Computed values

Ga3PNSb (No. 8); HSE06 (remark: doubtful: the cell and its end members may not have kept one structure); alloy formation enthalpy from the Cm parent compounds Ga3P2Sb and Ga3N2Sb 168.6 meV per atom